DFT results

According to DFT (r2SCAN), Ti3PO2 [P-3m1] (remark: metallic, and in good metals electrons carry most of the heat) has a Pugh's ratio B/G of 2.06, a longitudinal speed of sound of 7.40 km s⁻¹, a transverse acoustic velocity of 4.02 km s⁻¹, a mean sound velocity vm of 4.48 km s⁻¹, a Debye temperature of 589 K and a κL,min of 1.7 W/(m·K). At the DFT (r2SCAN) level, BeO [P63/m] shows a Pugh's ratio B/G of 1.70, a longitudinal speed of sound of 11.2 km s⁻¹, a transverse acoustic velocity of 6.44 km s⁻¹, a mean sound velocity vm of 7.15 km s⁻¹, a Debye temperature of 1060 K and a κL,min of 3.3 W/(m·K). Experimentally, BeO (P63mc) has a transverse speed of sound of 7.11 km/s (isotropic average) and a Debye temperature of 1173 K (approximate). Experimentally, BeO (bromellite, P63mc) has a longitudinal speed of sound of 12.05 km/s (polycrystal, 298 K, ultrasonic interferometry). According to r2SCAN+rVV10, AgPb2Br5 [C2/c] has a Pugh's ratio B/G of 3.22, a longitudinal speed of sound of 2.76 km s⁻¹, a transverse acoustic velocity of 1.29 km s⁻¹, a mean sound velocity vm of 1.46 km s⁻¹, a Debye temperature of 141 K and a κL,min of 0.32 W/(m·K). According to DFT (r2SCAN), DyNiIn [P-62m] (remark: metallic, and in good metals electrons carry most of the heat) has a Pugh's ratio B/G of 3.28, a longitudinal speed of sound of 3.77 km s⁻¹, a transverse acoustic velocity of 1.75 km s⁻¹, a mean sound velocity vm of 1.98 km s⁻¹, a Debye temperature of 217 K and a κL,min of 0.55 W/(m·K). At the DFT (r2SCAN) level, CaMgIn4S8 [R3m] shows a Pugh's ratio B/G of 3.98, a longitudinal speed of sound of 4.77 km s⁻¹, a transverse acoustic velocity of 2.07 km s⁻¹, a mean sound velocity vm of 2.34 km s⁻¹, a Debye temperature of 243 K and a κL,min of 0.60 W/(m·K). At the DFT (r2SCAN) level, Ca5MgS6 [C2/m] shows a Pugh's ratio B/G of 1.46, a longitudinal speed of sound of 6.83 km s⁻¹, a transverse acoustic velocity of 4.09 km s⁻¹, a mean sound velocity vm of 4.52 km s⁻¹, a Debye temperature of 479 K and a κL,min of 1.1 W/(m·K). According to DFT (r2SCAN), LiInRh4O8 [F-43m] has a Pugh's ratio B/G of 3.37, a longitudinal speed of sound of 5.82 km s⁻¹, a transverse acoustic velocity of 2.68 km s⁻¹, a mean sound velocity vm of 3.02 km s⁻¹, a Debye temperature of 398 K and a κL,min of 1.2 W/(m·K). According to r2SCAN+U, Ni2PdF6 [P-31m] has a Pugh's ratio B/G of 2.84, a longitudinal speed of sound of 5.45 km s⁻¹, a transverse acoustic velocity of 2.67 km s⁻¹, a mean sound velocity vm of 3.00 km s⁻¹, a Debye temperature of 390 K and a κL,min of 1.1 W/(m·K). At the DFT (r2SCAN) level, La4RhIr2 [C2/m] (remark: metallic, and in good metals electrons carry most of the heat) shows a Pugh's ratio B/G of 3.17, a longitudinal speed of sound of 3.14 km s⁻¹, a transverse acoustic velocity of 1.48 km s⁻¹, a mean sound velocity vm of 1.67 km s⁻¹, a Debye temperature of 162 K and a κL,min of 0.36 W/(m·K). At the DFT (r2SCAN) level, Ba4CaCu2O6(CO3) [Amm2] (remark: Its Cu is formally divalent, but has no moment here. Opposed spins weren't tried, and may lie lower and have a far wider gap, so this state and its values may be false) shows a Pugh's ratio B/G of 2.30, a longitudinal speed of sound of 4.92 km s⁻¹, a transverse acoustic velocity of 2.58 km s⁻¹, a mean sound velocity vm of 2.89 km s⁻¹, a Debye temperature of 341 K and a κL,min of 0.88 W/(m·K). According to r2SCAN+rVV10, ordered BaSe0.8S0.2 [Immm] has a Pugh's ratio B/G of 1.73, a longitudinal speed of sound of 3.90 km s⁻¹, a transverse acoustic velocity of 2.23 km s⁻¹, a mean sound velocity vm of 2.48 km s⁻¹, a Debye temperature of 225 K and a κL,min of 0.43 W/(m·K). According to DFT (r2SCAN), LiCa2Si3 [Pnnm] (remark: metallic, and in good metals electrons carry most of the heat) has a Pugh's ratio B/G of 1.34, a longitudinal speed of sound of 6.88 km s⁻¹, a transverse acoustic velocity of 4.21 km s⁻¹, a mean sound velocity vm of 4.65 km s⁻¹, a Debye temperature of 498 K and a κL,min of 1.1 W/(m·K).